Simulation summary

| Compound | Symmetry | Theory | Elastic-constant Debye temperature TD [K] |
|---|---|---|---|
| Zr4NiS8 | C2/m | PBEsol | 369.1 |